Calculated properties

Compound  Method  Near-Fermi-level density of states (DOS, window half-width ≈ 0.2 eV) [states/eV per atom]  Mean Fermi speed [10⁵ m/s]
alpha-NiS  PW91  0.622  3.649